According to vdW-DF3-opt2, La2Au2CuPt3 (space group Cm) (+2.4% biaxial strain in the (001) plane) (remark: doubtful) has a density of states within about 0.2 eV of the Fermi energy of 0.332 states/eV per atom.
At the LAK level, RuPt (space group Pmma) shows a density of states within about 0.2 eV of the Fermi energy of 1.510 states/eV per atom and a mean carrier speed at the Fermi energy of 3.108 10⁵ m/s.
At the r²SCAN+rVV10 level, Mn<sub>6</sub>NiAl (space group Pm-3) shows a density of states within about 0.2 eV of the Fermi energy of 0.603 states/eV per atom, a spin polarization near the Fermi level of -41.08 % and a largest single-site spin moment (m<sub>max</sub>) of 3.648 μB.
According to rev-vdW-DF2, MoZrVS<sub>6</sub> (space group P3m1) has a density of states within about 0.2 eV of the Fermi energy of 0.362 states/eV per atom, a spin polarization near the Fermi level of 26.40 % and a largest single-site spin moment (m<sub>max</sub>) of 1.016 μB.
According to optB88-vdW, ordered Sn<sub>2.5</sub>Si<sub>0.5</sub>C<sub>2</sub> (space group Cm) has a density of states within about 0.2 eV of the Fermi energy of 0.134 states/eV per atom.
According to PBEsol, PdFe<sub>2</sub>B (space group Cmcm) has a density of states within about 0.2 eV of the Fermi energy of 0.684 states/eV per atom, a spin polarization near the Fermi level of -25.68 % and a largest single-site spin moment (m<sub>max</sub>) of 2.123 μB.
At the WC level, simple cubic silicon shows a density of states within about 0.2 eV of the Fermi energy of 0.424 states/eV per atom.
At the HSE12s level, InGa<sub>2</sub> (space group I4/mmm) (+3% (001) biaxial strain, out-of-plane dimension fixed) shows a density of states within about 0.2 eV of the Fermi energy of 0.395 states/eV per atom and a mean carrier speed at the Fermi energy of 14.03 10⁵ m/s.
According to PBEsol, MoSiC<sub>2</sub> (space group P-4m2) has a density of states within about 0.2 eV of the Fermi energy of 0.671 states/eV per atom and a mean carrier speed at the Fermi energy of 3.929 10⁵ m/s.
According to mBEEF, GdPd<sub>2</sub>In<sub>3</sub> (space group P6/mmm) has a density of states within about 0.2 eV of the Fermi energy of 0.445 states/eV per atom, a spin polarization near the Fermi level of -14.85 % and a largest single-site spin moment (m<sub>max</sub>) of 6.941 μB.
According to PBEsol, YFeIn (space group C2/m) has a density of states within about 0.2 eV of the Fermi energy of 0.750 states/eV per atom, a spin polarization near the Fermi level of 23.68 % and a largest single-site spin moment (m<sub>max</sub>) of 0.606 μB.
At the r²SCAN+rVV10 level, Zr<sub>2</sub>ReTe<sub>6</sub> (space group C2/m) shows a density of states within about 0.2 eV of the Fermi energy of 0.441 states/eV per atom.
According to PBEsol, Ta5Cr2 (space group C2/m) (on the lattice of Ta5Mo2) has a density of states within about 0.2 eV of the Fermi energy of 1.077 states/eV per atom, a shear modulus (VRH average) of 52.83 GPa, an E<sub>Hill</sub> of 143.6 GPa, a Poisson's ratio (Hill) of 0.359, an aggregate compressional wave velocity V<sub>P</sub> of 4.121 km s⁻¹ and an aggregate shear-wave velocity V<sub>S</sub> of 1.931 km s⁻¹.
According to SOGGA, CrV2WN4 (space group P-6m2) (-3% uniaxial strain along [0001]) has a density of states within about 0.2 eV of the Fermi energy of 0.499 states/eV per atom, a strain energy E<sub>s</sub> of 21.03 meV atom⁻¹ and a uniaxial normal stress (compression negative) of -25.91 GPa.
According to PBEsol, La3Zn4Si2 (space group P-62m) has a density of states within about 0.2 eV of the Fermi energy of 0.528 states/eV per atom, a shear modulus (VRH average) of 28.59 GPa, an E<sub>Hill</sub> of 75.52 GPa, a C11 of 81.83 GPa, a C12 of 55.70 GPa and a C13 of 60.98 GPa.
According to r2SCAN, Sc4PAsBi2 (space group P2/m) (-2% biaxial strain in the (010) plane) has a density of states within about 0.2 eV of the Fermi energy of 0.202 states/eV per atom, a strain energy E<sub>s</sub> of 9.510 meV atom⁻¹ and a mean in-plane stress (negative in compression) of -3.309 GPa.
At the PBEsol level, HfZr<sub>2</sub>NiSi<sub>4</sub> (space group Pm) shows a density of states within about 0.2 eV of the Fermi energy of 0.510 states/eV per atom.
According to MN15-L, Hf<sub>2</sub>Sn (space group I4/mmm) (+3% (001) biaxial strain) (remark: doubtful: the average over energy may be far from the value at the Fermi level itself, and can even change the other way) has a density of states within about 0.2 eV of the Fermi energy of 0.469 states/eV per atom.
According to HISS, SrCa4Ag5 (space group P4/mmm) (+0.5% biaxial strain in the (001) plane) has a density of states within about 0.2 eV of the Fermi energy of 0.586 states/eV per atom.
According to PBEsol, CoNiSi (space group P6<sub>3</sub>/mmc) (in the unit cell of CoPdSi) has a density of states within about 0.2 eV of the Fermi energy of 0.853 states/eV per atom and a largest single-site spin moment (m<sub>max</sub>) of 0.000 μB.
At the rev-vdW-DF2 level, MnFe<sub>3</sub>PtNi (space group Pmm2) (at 7.5 GPa) (remark: doubtful) shows a density of states within about 0.2 eV of the Fermi energy of 1.046 states/eV per atom, a spin polarization near the Fermi level of -12.20 % and a largest single-site spin moment (m<sub>max</sub>) of 2.461 μB.
At the HSE06 level, PdPtNi<sub>4</sub>B<sub>2</sub> (space group Amm2) (+0.8% (001) biaxial strain) (remark: doubtful: it relaxed to a cell whose proportions differ from the given one's by over 8%) shows a density of states within about 0.2 eV of the Fermi energy of 0.328 states/eV per atom, a strain energy E<sub>s</sub> of 1.200 meV atom⁻¹ and a mean in-plane stress (negative in compression) of 2.144 GPa.
At the mBEEF level, Ti<sub>4</sub>CrN<sub>4</sub> (space group I4/m) shows a density of states within about 0.2 eV of the Fermi energy of 0.428 states/eV per atom, a spin polarization near the Fermi level of -19.34 % and a largest single-site spin moment (m<sub>max</sub>) of 2.358 μB.
According to TM, InMoIr<sub>2</sub> (space group P4/mmm) (in the unit cell of MgMoIr<sub>2</sub>) has a density of states within about 0.2 eV of the Fermi energy of 0.444 states/eV per atom and a mean carrier speed at the Fermi energy of 6.452 10⁵ m/s.
At the r²SCAN-L level, CuClI (space group P2<sub>1</sub>/m) shows a density of states within about 0.2 eV of the Fermi energy of 1.328 states/eV per atom.
According to r²SCAN-L, CaPt<sub>2</sub>ZnGa (space group P4/nmm) has a density of states within about 0.2 eV of the Fermi energy of 0.363 states/eV per atom.
According to r2SCAN, CdZr<sub>3</sub>O (space group Cmcm) has a density of states within about 0.2 eV of the Fermi energy of 0.561 states/eV per atom, a shear modulus (VRH average) of 70.08 GPa, an E<sub>Hill</sub> of 178.4 GPa, a Poisson's ratio (Hill) of 0.273, an aggregate compressional wave velocity V<sub>P</sub> of 5.533 km s⁻¹ and an aggregate shear-wave velocity V<sub>S</sub> of 3.093 km s⁻¹.
At the HSE06 level, Ba<sub>2</sub>InBi<sub>5</sub> (space group I4mm) (uniaxial [110] strain of -2.4%) shows a density of states within about 0.2 eV of the Fermi energy of 0.553 states/eV per atom, a strain energy E<sub>s</sub> of 1.441 meV atom⁻¹ and a uniaxial normal stress (compression negative) of -0.517 GPa.
At the PBEsol level, Fe2S3 (space group R-3) (remark: doubtful: the average over energy may be far from the value at the Fermi level itself, and can even change the other way) shows a density of states within about 0.2 eV of the Fermi energy of 0.962 states/eV per atom.
According to PBEsol, AgZnBi (space group C2/m) (+1.2% (010) biaxial strain) has a density of states within about 0.2 eV of the Fermi energy of 0.222 states/eV per atom, a strain energy E<sub>s</sub> of 1.587 meV atom⁻¹ and a mean in-plane stress (negative in compression) of 0.982 GPa.
At the vdW-DF2 level, BaPbRu<sub>2</sub>O<sub>6</sub> (space group P3m1) shows a density of states within about 0.2 eV of the Fermi energy of 0.711 states/eV per atom.
At the HSE06 level, alpha-Ta2C (space group P-3m1) shows a density of states within about 0.2 eV of the Fermi energy of 0.210 states/eV per atom and a mean carrier speed at the Fermi energy of 5.091 10⁵ m/s.